DFT results

clean copper (110) surface, full inhibitor layer of aniline (bound by aniline → C6H6N* + ½ H2), 1.08 nm² cell, 3.7 molecules per nm² by r2SCAN+rVV10 → diameter of the widest opening once the most weakly held molecule is removed 3.6 Å, fraction of the surface covered by the molecules' van der Waals spheres 0.97, diameter of the widest opening 0.5 Å, mean height of the molecules' top atoms above the surface 5.0 Å